DFT results

| compound | symmetry | system | theory | distance from the Rh atom to its nearest neighbour, As (charge -2) [Å] | displacement of the Rh atom from the lattice site (charge -2) [Å] |
|---|---|---|---|---|---|
| Ga7AlAs8 | F-43m | Rh on Ga's site, an ordered alloy, on the 4a site with 4 As neighbours at a mean 2.46 Å | HSE | 2.40 | 0.12 |